First-principles data

compound; space group; system; functional; remark; axial hyperfine parameter b of ⁹¹Zr (defined by A∥ = a + 2b) [MHz]
monoclinic ZrO2; No. 14; Si-Y pair (Si_Zr–Y_Zr), charge 0, spin 1/2, about C1 symmetry, nucleus: Zr with 7 O at 2.03 to 2.28 Å, 4.24 Å from the atom with the most spin; DFT-HSE06; "a lower, rearranged state exists; the isotropic part lacks core polarization"; -5.84